Calculated properties

interstitial H near the interface of amorphous Al2O3 on ZnO(11-20), 2.3 Å into the ZnO from interface 1, bonded to 1 O at charge +1, bonded to 2 Zn at charge -1 by r²SCAN (remark: one site in one model; one charge is only metastable; the same calculation in HSE06 missed its lab check) -> transition level above valence band of ZnO (+1/0) 4.04 eV, transition level above valence band of ZnO (+1/-1) 2.37 eV